DFT results

| Formula | System | Functional | Remark | Quadrupole coupling C_Q of ¹⁷O [MHz] | Field-gradient asymmetry η |
|---|---|---|---|---|---|
| a-InGaZnO$_4$ model prepared by cooling at 3 K/ps | O atom (bonded to 1 In and 3 Zn; 2.63 Å from the defect) at interstitial H (charge -1; as H on metal; nearest metals Zn at 1.6 Å, In at 1.8 Å, In at 3.4 Å, In at 3.4 Å and Zn at 3.4 Å) | DFT-r2SCAN | such values missed their lab check; a learned potential made the glass; usually not the lowest form at this charge; includes a lasting rearrangement of the glass | 1.43 | 0.20 |